{"formula": "(101)-oriented α-cristobalite SiO₂ with surface concentrations of 2.4 × 10¹⁴ OSi(CH3)3/cm² and 2.4 × 10¹⁴ OH/cm²", "case": "surface O atom (bonded to H and Si, and to Ga of the adsorbate; 3.4 Å below the adsorbate-free surface's top heavy atom) beside intact adsorbed GaMe3, coverage = 0.61/nm2", "xc": "PBEsol ΔSCF on r2SCAN+rVV10 geometries", "remark": "its lab check passed, but had no case like this; one of several forms of this termination", "core-level O 1s binding energy (from the vacuum level of the adsorbate-free surface, calibrated to one measured line) [eV]": 538.20, "core-level O 1s binding-energy shift (relative to the substrate's own line) [eV]": 0.97}
{"formula": "bare α-Al2O3(0001)", "case": "surface O atom (bonded to 3 Al, and to Cl of the adsorbate; 0.1 Å below the adsorbate-free surface's top heavy atom) beside reacted Cl2 (split into Cl (on O) and Cl (on Al)), coverage 0.73 per nm²", "xc": "HSE06 ΔSCF on r2SCAN+rVV10 geometries", "remark": "its lab check passed, but had no case like this; other products may be lower; less sure, as electrons probably drifted into a level that the hole pulls down", "core-level O 1s binding energy (from the vacuum level of the adsorbate-free surface, calibrated to one measured line) [eV]": 538.30, "core-level O 1s binding-energy shift (relative to the substrate's own line) [eV]": 3.06}
{"formula": "amorphous HfO₂ with a surface OH density of 6.7 nm⁻²", "case": "surface O atom (bonded to 2 H and Hf; donating an H bond to O; 1.0 Å below the adsorbate-free surface's top heavy atom) beside reacted HF (split into F (on Hf) and H (on O)), coverage = 0.84/nm2", "xc": "HSE06 ΔSCF on r2SCAN+rVV10 geometries", "remark": "its lab check passed, but had no case like this; one small patch, and a learned potential made the glass; other products may be lower", "core-level O 1s binding energy (from the vacuum level of the adsorbate-free surface, calibrated to one measured line) [eV]": 538.19, "core-level O 1s binding-energy shift (relative to the substrate's own line) [eV]": 3.84}